First-principles data

## orthorhombic Nb$_{3}$Pd in No. 65, (0 1 0) slab, 4.4 Å film
hybrid DFT (HSE06) results
vacuum work function: 4.28 eV

## ScHfZr2N in P2/m, Bi substituting for Sc, 1 in 6
DFT-PBEsol results
density of states within about 0.4 eV of the Fermi energy: 0.888 states/eV per atom

## rhombohedral Sc$_{3}$AlTe$_{6}$ in No. 148
SCAN+rVV10 results
calculated band gap: 0.38 eV

## YScN2 in I41/amd, (001) surface, 7.0 Å film
SevenNet-0 (machine-learned potential) results
surface energy σ: 1.08 J/m²

## tetragonal Rb$_{2}$CuAuCl$_{2}$Br$_{4}$ in No. 139
hybrid DFT (HSE06) results
lattice constant a: 7.642 Å
lattice parameter c: 10.92 Å
mass density: 4.280 g cm⁻³
mean nearest-neighbour distance: 2.644 Å
avg. distance from Rb to its 12 NNs: 3.854 Å

## BaPtGe3 in I4mm, (100) surface, 4.6 Å film
hybrid DFT (HSE06) results
density of states within about 0.2 eV of the Fermi energy: 0.523 states/eV per atom

## monoclinic Zr$_{2}$VCo$_{2}$Cu in No. 12
PET-OMat-S (machine-learned potential) results
V/N: 14.7 Å3/atom

## rhombohedral FeCo$_{2}$Ni in No. 160, (11$\bar{2}$0) slab, 6.2 Å film
hybrid DFT (HSE06) results
remark: doubtful: it includes the strain energy of another functional's geometry
surface energy σ: 1.82 J/m²

## hexagonal Zr$_{4}$InN$_{3}$ in No. 194, substitutional C impurity at the N site (site 2 of 2), 1 in 18
DFT (r2SCAN) results
density of states within about 0.4 eV of the Fermi energy: 0.262 states/eV per atom

## TaWV2S8 in P-6m2
MS0 results
density of states within about 0.4 eV of the Fermi energy: 0.247 states/eV per atom
spin polarization near the Fermi level: 2.25 %
maximum local spin moment: 1.086 μB

## cubic ordered Mg$_{0.5}$Zn$_{0.5}$La in No. 225, (1 1 0) slab, 8.0 Å film
DFT (r2SCAN) results
density of states within about 0.2 eV of the Fermi energy: 0.851 states/eV per atom

## trigonal ordered Zr$_{0.75}$Ti$_{0.25}$Se$_{0.25}$Te$_{1.75}$ in No. 156
DFT (LDA) results
density of states within about 0.4 eV of the Fermi energy: 0.475 states/eV per atom

## rhombohedral Cm$_{3}$CdO$_{4}$ in No. 166
DFT (r2SCAN) results
remark: doubtful
density of states within about 0.4 eV of the Fermi energy: 0.321 states/eV per atom

## tetragonal BaZn$_{3}$Ga in No. 107
PET-MAD-S 1.6 (machine-learned potential) results
V/N: 21.7 Å3/atom

## tetragonal lead diselenide (PbSe$_{2}$) in No. 140, substitutional Ti impurity at the Pb site, 1 in 8
DFT (r2SCAN) results
calculated largest E$_{g}$ near the Fermi energy: 0.218 eV
calculated energy gap between occupied and unoccupied states: 0.000 eV

## Cu2HfSe2Te in C2/m, (110) surface, 7.7 Å film
r2SCAN+rVV10 results
E$_{vac}$ − E$_{CBM}$: 4.09 eV

## hexagonal Laves phase ZrV$_{2}$, (10$\bar{1}$0) slab, 4.5 Å film
HSE12s results
vacuum work function: 3.45 eV

## monoclinic In$_{5}$GaSe$_{3}$S$_{3}$ in No. 8, atomically thin sheet, 1 layer
r2SCAN+D3(BJ)-ATM results
formation energy from the elements: -0.66 eV per atom

## monoclinic CrSeI in No. 11, substitutional S impurity at the Se site, 1 in 8
r2SCAN+rVV10 results
net spin magnetization integrated over the cell: 24 μB
maximum local spin moment: 3.095 μB

## Sr2AuN in R3m
DFT-PBEsol results
formation energy from the elements: -0.64 eV per atom

## hexagonal PbAt$_{2}$ in No. 186, atomically thin sheet, 1 layer
rVV10 results
E$_{vac}$ − E$_{CBM}$: 4.05 eV

## Rh2Sb in Pnma, neutral Rh vacancy (site 2 of 2), 24-atom cell, Rh-rich
DFT (LDA) results
remark: doubtful: it includes the strain energy of another functional's geometry
E$_{f}$: 0.56 eV

## rhombohedral ordered LaAs$_{0.5}$Sb$_{0.5}$ in No. 166, substitutional Sn impurity at the Sb site, 1 in 7
OFR2 results
remark: doubtful: it includes the strain energy of another functional's geometry
substitution energy E$_{sub}$: 1.72 eV

## tetragonal Rb$_{2}$CuAuCl$_{6}$ in No. 139
r2SCAN+D3(BJ) results
V/N: 25.8 Å3/atom

## cubic MgZrRhIn in No. 216, substitutional Sc impurity at the Zr site, 1 in 16
PET-MAD-S 1.6 (machine-learned potential) results
substitution energy E$_{sub}$: -0.43 eV

## tetragonal RhPtAl$_{2}$ in No. 123
SOGGA results
bulk modulus: 215 GPa

## HfGeN2O in Cc, (010) surface, 6.2 Å film
DFT-PBEsol results
remark: doubtful: the cells may differ in a second way, such as a distortion that only some of them made, so their differences needn't come from the stated change
E$_{vac}$ − E$_{CBM}$: 3.80 eV

## tetragonal ScTiAl$_{6}$ in No. 123, neutral Sc antisite on the Al site (next to 8 Al and 4 Ti), 32-atom cell, from the pure elements
DFT-PBEsol results
E$_{f}$: 0.42 eV

## trigonal Mg$_{6}$Pd$_{2}$Cu in No. 164, (11$\bar{2}$0) slab, 6.9 Å film
DFT (r2SCAN) results
density of states within about 0.2 eV of the Fermi energy: 0.467 states/eV per atom

## monoclinic TaW$_{3}$SSe$_{7}$ in No. 8, neutral missing Se atom (site 2 of 7), 24-atom cell
vdW-DF-cx results
remark: doubtful: the cells may differ in a second way, such as a distortion that only some of them made, so their differences needn't come from the stated change
density of states within about 0.4 eV of the Fermi energy: 0.161 states/eV per atom

## alpha-silver gallium oxide, substitutional Ti impurity at the Ag site, 1 in 7
DFT (r2SCAN) results
remark: doubtful: the moment doesn't fit the electron count, so bands are partly filled on this k-mesh
net spin magnetization integrated over the cell: 2.554 μB
maximum local spin moment: 1.469 μB

## orthorhombic SrCaHgAs$_{2}$ in No. 36, (0 1 0) slab, 17.0 Å film
hybrid DFT (HSE06) results
surface energy σ: 0.73 J/m²